With HSE06 (partly with r2SCAN force constants) + T-matrix and Boltzmann transport, we obtain for substitutional Pb on the Ga site in hexagonal GaN (direction-averaged, defect charge +1, carrier-phonon scattering not included) (remark: the same calculation in r2SCAN missed its lab check on dopants that give free carriers; the defect's scattering is probably a little low; from a small supercell, whose images affect the defect strongly) a lattice thermal conductivity κ_L (300 K, 1e17 defects/cm³) of 238 W/(m·K), a lattice component of the thermal conductivity at 300 K with 1 × 10¹⁸ defects per cm³ of 229 W/(m·K), a lattice thermal conductivity at 300 K for a defect concentration of 1 × 10¹⁹ cm⁻³ of 189 W/(m·K), a lattice thermal conductivity κ_L (300 K, 1e20 defects/cm³) of 100 W/(m·K) and a lattice thermal conductivity at 300 K for a defect concentration of 1 × 10²¹ cm⁻³ of 32.2 W/(m·K).

Calculations on substitutional Pd on the C site in 3C-SiC (F-43m) (defects of charge +2, ignoring scattering from mobile carriers) with r2SCAN + T-matrix and Boltzmann transport (remark: this method missed its lab check on dopants that give free carriers; the defect's scattering is probably a little low; may not be converged in the phonon mesh; rough, as it's largely extrapolated to long waves) yield a lattice thermal conductivity at 300 K for a defect concentration of 1 × 10²¹ cm⁻³ of 56.9 W/(m·K).

Calculations on the Li interstitial in cubic C (Fd-3m) (q = +1, defect density 1×10²⁰ cm⁻³, without phonon-carrier scattering) with r2SCAN + T-matrix and Boltzmann transport (remark: this method missed its lab check on dopants that give free carriers) yield a κ_lat at 300 K with defect-induced IFC changes alone (defect mass set to zero) of 1490 W/(m·K).

Calculations on interstitial Ni in diamond cubic Si (Fd-3m) (neutral, 1e20 defects/cm³) with r2SCAN + T-matrix and Boltzmann transport (remark: this method missed its lab check; rough, as an atom is too loosely held to be harmonic) yield a lattice thermal conductivity at 300 K with a boundary scattering length of 20 nm of 13.6 W/(m·K), a lattice thermal conductivity at 300 K with a boundary scattering length of 100 nm of 26.2 W/(m·K) and a lattice thermal conductivity at 300 K with a boundary scattering length of 1000 nm of 41.3 W/(m·K).

Calculations on substitutional F on the As site in zinc-blende AlAs (charge state 0, off-center F resembling a vacancy-interstitial pair, defect density 1e20 cm⁻³) with HSE06 (partly with r2SCAN force constants) + T-matrix and Boltzmann transport (remark: the same calculation in r2SCAN missed its lab check) yield a lattice thermal conductivity at 300 K with a boundary scattering length of 20 nm of 6.26 W/(m·K), a lattice thermal conductivity at 300 K with a boundary scattering length of 100 nm of 11.7 W/(m·K) and a lattice thermal conductivity at 300 K with a boundary scattering length of 1000 nm of 19.6 W/(m·K).

Calculations on substitutional Ir on the Al site in α-Al2O3 (isotropic average, with 1e20 neutral defects per cm³) with PBEsol (partly with r2SCAN force constants) + T-matrix and Boltzmann transport (remark: the same calculation in r2SCAN missed its lab check) yield a lattice thermal conductivity at 300 K with a boundary scattering length of 20 nm of 10.2 W/(m·K), a lattice thermal conductivity at 300 K with a boundary scattering length of 100 nm of 14.7 W/(m·K) and a lattice thermal conductivity at 300 K with a boundary scattering length of 1000 nm of 20.1 W/(m·K).

Calculations on substitutional Mn on the Ge site in zinc-blende Ge0.5Si0.5 (ordered structure, neutral charge state, 3 unpaired electrons, defect concentration 1×10²⁰ cm⁻³) with HSE06 (partly with r2SCAN force constants) + T-matrix and Boltzmann transport (remark: the same calculation in r2SCAN missed its lab check; leaves out scattering by the defect's spin or reorientation; rough, as its electronic state depends on the k-points; the real, disordered material conducts heat much less well) yield a κ_L (300 K, defect mass perturbation only) of 121 W/(m·K) and a LTC at 300 K with the defect modelled solely by changes in interatomic force constants of 30.7 W/(m·K).

Calculations on substitutional Cr on the Ga site in monoclinic Ga2O3 (octahedral Ga site, neutral charge state, 3 unpaired electrons, defect concentration 1 × 10²⁰ cm⁻³, directionally averaged) with HSE06 (partly with r2SCAN force constants) + T-matrix and Boltzmann transport (remark: the same calculation in r2SCAN missed its lab check; leaves out scattering by the defect's spin or reorientation) yield a κ_L (300 K, defect mass perturbation only) of 16.2 W/(m·K) and a LTC at 300 K with the defect modelled solely by changes in interatomic force constants of 16.0 W/(m·K).